First-principles data

wurtzite AlN with 33.3% Lu on the cation sublattice, (0001)-oriented film at -2% epitaxial strain, biaxial, one Al32Lu16N48 special quasirandom structure, uniform switching through the hexagonal layered (h-BN-type) phase by LDA (remark: not checked against measurements) => polarisation switching barrier 431.8 meV per formula unit, energy difference between the reversed and initial states at fixed dopant positions 2.5 meV per formula unit, Ps = ΔP/2 along the c axis 121.8 μC/cm2
low-density amorphous InGaZnO4 (5.24 g/cm³), Zn atom (bonded to 4 O at 1.90 to 2.30 Å), defect-free, melt-quenched sample 6 by r²SCAN with semicore states (remark: such values missed their lab check; a learned potential made the glass) => ⁶⁷Zn quadrupolar coupling constant C_Q 38.5 MHz
Al0.67Sc0.33N:B (8.33 cat%), layered hexagonal structure with the layers fixed flat, unstressed, disorder represented by a single Al28Sc16B4N48 quasirandom cell by r²SCAN+rVV10 => mean qB(Al) 2.51 e, mean qB(Sc) 1.88 e, mean qB(B) 2.24 e, mean qB(N) -2.27 e
O vacancy near the interface of SiO2-on-Si(001) (structure model 2), 1.4 Å into the Si from interface 1, total charge 0, reaction: Si-Si + H2 → Si-H + H-Si by r2SCAN (remark: one path at one site in one model; may include a change elsewhere in the stack; not checked against measurements) => transition-state energy relative to the isolated neutral site and gas-phase H2 2.19 eV, FS energy referenced to the separated reactants, neutral site and gas-phase H2 0.40 eV
the gas-phase dissociative electron attachment e⁻ + HC3N → NCCC + H⁻, parent molecule: cyanoacetylene by B2GP-PLYP-D3(BJ)//ωB97X-D3(BJ) (remark: not checked against measurements; spin-contaminated) => 0 K thermochemical limit for the reaction 5.41 eV
wurtzite CdS (P63mc), interstitial N by HSE06 (remark: a lower state may be missing; this method missed its lab check) => (+/0) defect level above the top of the valence band 1.36 eV, (+/0) defect level below the bottom of the conduction band 0.87 eV, (0/−) defect level above the top of the valence band 2.11 eV, (0/−) defect level below the bottom of the conduction band 0.12 eV
amorphous phase of In-Ga-Zn-O with 1:3:2 cation stoichiometry, O atom (bonded to 1 In and 2 Ga; 3.78 Å from the defect) at an O vacancy holding two H (charge +2; as one H on metal and a hydroxyl; the missing O was bonded to 2 In and 1 Ga; nearest metals Ga at 1.9 Å, In at 2.1 Å, In at 2.2 Å, Ga at 3.2 Å and Ga at 3.2 Å) by r2SCAN (remark: not checked against measurements; a learned potential made the glass; without the cell's charged background, about 0.2 eV higher per unit of positive charge; with the core hole its sign may differ) => initial-state oxygen 1s core-electron binding energy minus its mean value in the film without defects 0.19 eV, initial-state oxygen 1s core-electron binding energy minus that of the same atom without the defect 0.22 eV
wurtzite Ga0.75Sc0.25N with 12.5% Y on the cation sublattice, unstressed, disorder represented by a single Ga30Sc12Y6N48 quasirandom cell by r2SCAN (remark: not checked against measurements) => longitudinal wave velocity along the c axis at constant electric displacement 6.71 km s⁻¹
the gas-phase reaction Sn(OMe)4 + H2S → Sn(OMe)3(SH) + MeOH by transition-state theory on PBE0-D3(BJ) (remark: not checked against measurements; the reactants first form a complex; the barrier from the reactants' complex may be much higher) => log10 of the rate per molecule in s⁻¹ at a co-reactant partial pressure of 100 Pa and 200 °C 3.4, log10 of the rate per molecule in s⁻¹ at a co-reactant partial pressure of 100 Pa and 300 °C 3.2, log10 of the rate per molecule in s⁻¹ at a co-reactant partial pressure of 100 Pa and 400 °C 3.0
the aqueous oxidation of the Si-H bond of Si(OH)3-H by peracetic acid, 3 further explicit waters, etchant at 1 mol/L, multistep oxidation by PBE0-D3(BJ)/SMD//B3LYP-D4 (remark: this method missed its lab check) => Gibbs energy of activation at 25 °C taken as the largest increase from the reactants or any preceding minimum 82.3 kJ mol⁻¹, per-bond log10 TST rate (rate in s⁻¹) for 1 M etchant at T = 25 °C -1.6
gas-phase reaction Ru(EtCp)(dmpd) + Si(NH2)4 → Ru(NHSi(NH2)3)(EtCp) + Hdmpd, second reactant: a molecular model of an amino group; surface modeled: silicon nitride; Hdmpd: 2,4-dimethyl-1,3-pentadiene, dmpd: 2,4-dimethylpentadienyl by transition-state theory with Eckart tunneling on PBE0-D3(BJ)//ωB97X-D3(BJ) (remark: not checked against measurements) => decadic logarithm of the reaction rate constant in cm³ per molecule per second at 100 °C in the high-pressure limit -28.4, decadic logarithm of the reaction rate constant in cm³ per molecule per second at 200 °C in the high-pressure limit -25.8, decadic logarithm of the reaction rate constant in cm³ per molecule per second at 300 °C in the high-pressure limit -24.0, decadic logarithm of the reaction rate constant in cm³ per molecule per second at 400 °C in the high-pressure limit -22.8
gaseous GeCl3(O2CH)⁺, doublet, cation of: trichloro(formato)germane by ωB97X-D3(BJ) => smallest germanium–chlorine internuclear separation (central atom to ligand) 2.061 Å, longest center-to-ligand Ge–Cl distance 2.142 Å, smallest germanium–oxygen internuclear separation (central atom to ligand) 1.862 Å, longest center-to-ligand Ge–O distance 3.097 Å, minimum Cl-Ge-Cl angle 113 degrees, maximum bond angle θ(Cl-Ge-Cl) 118 degrees